{"formula": "CH3CH2I* → C2H5* + I* over Mo(110) carrying 1.1 PhMe/nm²", "case": "cell cross-section 1.75 nm^2", "xc": "optB88-vdW//rev-vdW-DF2", "remark": "the same calculation in rev-vdW-DF2 missed its lab check on clean surfaces' barriers; any barrier to entering the layer is left out; further bonds break past the saddle", "transition-state energy relative to the gas-phase reactant [eV]": -1.21}
{"formula": "reaction Ru(C2H5)Cp(CO)2* → Ru(cyclo[CCHCHCHCH])(C2H5)(CO)2* + H* on Ru(10-15) precovered with 11.8 H per nm²", "case": "cell cross-section 1.69 nm^2", "xc": "RPBE//rev-vdW-DF2", "remark": "only an estimate, as no saddle converged", "transition-state energy relative to the gas-phase reactant [eV]": 1.40}